Computed values

Crystal & Theory & Remark & log10 of the forward rate coefficient in s⁻¹ at 200 °C & log10 of the forward rate coefficient in s⁻¹ at 300 °C & log10 of the forward rate coefficient in s⁻¹ at 400 °C \\
\hline
reaction Ru(EtCp)2* → Ru(cyclo[C(CHCH3)CHCHCHCH])(EtCp)* + H* on Ru(10-11) & harmonic transition-state theory on RPBE//rev-vdW-DF2 & the reactant is unbound in this method, so this means little & 7.2 & 8.2 & 8.9 \\